DFT results

Mn1 O4 W1 [P2/c]
functional: r2SCAN+U (on a learned potential's structures, which DFT didn't relax again where its forces were small, with any size correction from that potential's own relaxations)
3D percolation barrier for interstitial H migration: 0.904 eV

Na15Ba12MoAs16 [P1]
functional: r2SCANh
cell volume per atom: 28.9 Å³ per atom

brannerite-type MnV2O6
functional: DFT (r2SCAN)
ρ_calc: 4.18 g/cm³
decomposition energy (negative if stable): -15 meV per atom
cohesive energy: 5.75 eV atom⁻¹

Te31 Zr33 [Cm], nonmagnetic calculation
functional: DFT (r2SCAN)
ρ_calc: 7.29 g/cm³
cohesive energy: 4.98 eV atom⁻¹
total density of states (TDOS) at EF: 0.437 per eV per atom